| Crystal | Symmetry | Functional | Remark | Result | observed |
|---|---|---|---|---|---|
| AlPO4 | No. 115 | r²SCAN | - | shear modulus of elasticity 76 GPa; elastic modulus (E) 191 GPa | AlPO4 (berlinite, P3121): shear modulus = 33 GPa (single crystal, 298 K, isotropic average) |
| SnAu3Cs | No. 221 | r²SCAN+rVV10 | - | shear modulus of elasticity 13 GPa; elastic modulus (E) 36 GPa | - |
| InCs6Sb3 | No. 11 | r²SCAN+rVV10 | - | ΔH_f -0.64 eV atom⁻¹ | - |
| (3 1 -1) GaFe2Ce6 surface | No. 12 | r²SCAN | - | γ_surf 0.98 J/m² | - |
| anatase-type ZrO2 | No. 141 | r²SCAN+U | - | ΔH_f -3.79 eV atom⁻¹ | ZrO2 (α, monoclinic, P21/c): formation enthalpy = -263.04 kcal/mol (single crystal, 298.15 K) |
| NiMn3Y2 | No. 194 | r²SCAN | - | shear modulus of elasticity 37 GPa; elastic modulus (E) 93 GPa | - |
| CoMn3Sb5 | No. 194 | r²SCAN+rVV10 | - | ΔH_f -0.14 eV atom⁻¹ | - |
| Y3Co13Al2 | Cmmm | r²SCAN | - | bulk modulus 136 GPa | - |
| Ca3La12Ni5N15 | P2 | r²SCAN | the magnetic order is undecided | maximum magnetic moment on an individual atom 0.65 μ_B; magnetisation μ_0M 0.06 T; absolute DOS spin polarization at E_F 81 %; energy change from FM to the most stable non-FM ordering 2 meV per magnetic atom | - |
| Ga3S4 | No. 1 | r²SCAN+rVV10 | - | volume 21.8 Å3/atom | - |
| Ni2Bi2S5 | No. 12 | r²SCAN+rVV10 | - | calculated density 6.44 g/cm3; energy above the convex hull of competing phases 56 meV atom⁻¹; crystal binding energy relative to isolated atoms 3.79 eV atom⁻¹ | - |
| (1 0 -1) Rb2W2O3(O2)4·3H2O surface | No. 2 | r²SCAN | - | γ_surf 0.18 J/m² | - |
| W2TiCoS6 | No. 187 | r²SCAN+rVV10 | - | calculated density 6.79 g/cm3; energy above the convex hull of competing phases 53 meV atom⁻¹; crystal binding energy relative to isolated atoms 5.49 eV atom⁻¹; DOS at the Fermi level 0.23 per eV per atom | - |
| RuCrSbO7 | No. 9 | r²SCAN+U+rVV10 | - | maximum magnetic moment on an individual atom 2.07 μ_B; magnetisation μ_0M 0.22 T; absolute DOS spin polarization at E_F 93 %; energy change from FM to the most stable non-FM ordering -43 meV per magnetic atom | - |
| Cs2ErInBr6 | P21/c | r²SCAN+rVV10 | - | calculated density 4.42 g/cm3; energy above the convex hull of competing phases 25 meV atom⁻¹ | - |
| CaCd2Br6 | P-31m | HSE | - | calculated direct gap E_g^dir 4.03 eV; calculated energy gap including spin-orbit interaction 3.91 eV | - |